Within TASK, V_O near the a-Al₂O₃/β-Ga₂O₃(2̄01) interface (0.8 Å into the β-Ga2O3 from interface 2, at a site bonded to 3 Ga) (remark: one site in one model; a metastable level in HSE06; includes a wider rearrangement of the stack; the same calculation in HSE06 missed its lab check) is found to have an ε(+2/+1) − E_VBM(β-Ga₂O₃) of 2.68 eV.